Calculated properties

| Compound | Method | Remark | Result |
|---|---|---|---|
| GaSb(100) covered by V₂Ga₅ | r²SCAN with HSE06 band edges | this method failed its lab check | electron barrier 0.48 eV; hole barrier 0.06 eV |
| 3C-SiC(100) covered by TaRu | r²SCAN with HSE06 band edges | this method failed its lab check | electron barrier 0.74 eV; hole barrier 1.49 eV |
| YSb on c-BN(110) | r²SCAN with HSE06 band edges | this method failed its lab check | electron barrier 2.72 eV; hole barrier 3.06 eV |
| GaAs(110) covered by AuPb₂ | r²SCAN with HSE06 band edges | this method failed its lab check | electron barrier 0.79 eV; hole barrier 0.44 eV |
| cubic PdCu₃(100) on a tetragonal Cu₂ZnGeSe₄(001) substrate | r²SCAN+rVV10 with HSE06 band edges | this method failed a lab check: a barrier's change between two metals on one substrate | electron barrier 0.00 eV; hole barrier 0.79 eV |
| SiGe(100) covered by Mo₂C | r²SCAN with HSE06 band edges | this method failed its lab check | electron barrier 0.66 eV; hole barrier 0.37 eV |
| In₂AsP(110) covered by Tm | r²SCAN with HSE06 band edges | this method failed a lab check: a barrier's change between two contacts on one III–V crystal; this method failed a lab check: a barrier's change between two nitrides or other such compounds on Si or Ge; 4f levels left out | electron barrier -0.30 eV; hole barrier 1.05 eV |
| AlN(0001) covered by TiIr₃ | r²SCAN with HSE06 band edges | this method failed its lab check | electron barrier 3.35 eV; hole barrier 2.26 eV |
| VN(100)–ML WSi₂N₄ interface | r²SCAN+rVV10 with HSE06 band edges | this method failed a lab check: a barrier's change between two contacts, against spectra | electron barrier 0.685 eV; hole barrier 2.009 eV |
| 4H-SiC channel with a Ga₀.₆Ta₀.₄O₁.₆₃N₀.₁₈ dielectric | r²SCAN with hybrid band edges | a learned potential made the glass; this method failed a lab check: barrier for electrons | electron barrier 0.23 eV |
| P63/mmc Ta3AlC2(0001) on Fm-3m Na2Se(111) | r²SCAN+rVV10 with HSE06 band edges | this method failed a lab check: a barrier's change between two metals on one substrate | electron barrier 0.05 eV; hole barrier 2.90 eV |
| TaC on ZnTe(110) | r²SCAN with HSE06 band edges | this method failed a lab check: a barrier's change between two contacts on one III–V crystal; this method failed a lab check: a barrier's change between two nitrides or other such compounds on Si or Ge | electron barrier 1.33 eV; hole barrier 0.63 eV |